DFT results

We ran DFT (r2SCAN) on ordered NbSn1.5Ge0.5 [No. 43] and found that its volume is 21 Å³ per atom.
When B6PBi3Sb2 [No. 156] (+2.4% uniaxial strain along [1-100]) is calculated with SevenNet-0 (machine-learned potential), the volume is 19 Å³ per atom.